- wurtzite GaP, substitutional Cu on the Ga site, 1 in 18: BEEF-vdW (remark: doubtful) substitution energy 1.86 eV